First-principles data

1. one W atom on free-standing monolayer 1T-SnS2 with two S vacancies, one in each face and as close as they can be: rev-vdW-DF2 on r²SCAN+rVV10 geometries (remark: not checked against measurements; a trap on the path costs more to leave) barrier to pass through the sheet from where it lands 1.17 eV
2. one Fe atom on free-standing monolayer 1H-WSe2 with two Se vacancies, one in each face and as close as they can be: RPBE on r²SCAN+rVV10 geometries (remark: not checked against measurements; assumes that the spin changes freely; leaving the opening costs more) barrier to pass through the sheet from where it lands 1.84 eV
3. single bismuth atom on free-standing graphene with a V6 hexavacancy (one ring): HSE06+rVV10 on r²SCAN+rVV10 geometries (remark: not checked against measurements; the top is a crossing of two electronic states; assumes that the spin changes freely; leaving the opening costs more) barrier to pass through the sheet from where it lands 0.19 eV
4. single In atom on freestanding graphene containing a C monovacancy at 6% biaxial tension: rev-vdW-DF2 on r²SCAN+rVV10 geometries (remark: not checked against measurements) barrier to pass through the sheet from where it lands 0.54 eV